Computed values

perovskite SrTiO3:Ca (4 Ca_Sr per 8 f.u.), one quasi-random cell, (110) film at -2% biaxial strain, space group Pm | GGA-PBEsol (remark: not checked against measurements; for one orientation of the dopants) | lowest Γ-point optical phonon frequency (40-atom cell, no LO-TO splitting) 58 1/cm | highest long-wavelength optical phonon frequency (40-atom cell, no longitudinal-transverse splitting) 838 1/cm
TiO2 in the rutile structure with Al on 1 of the Ti sites and H on 1 of the interstitial sites in 8 formula units, most stable arrangement identified, P1 cell fully relaxed at 0 GPa | GGA-PBEsol (remark: not checked against measurements) | lowest Γ-point optical phonon frequency (25-atom cell, no LO-TO splitting) 68 1/cm | highest long-wavelength optical phonon frequency (25-atom cell, no longitudinal-transverse splitting) 3246 1/cm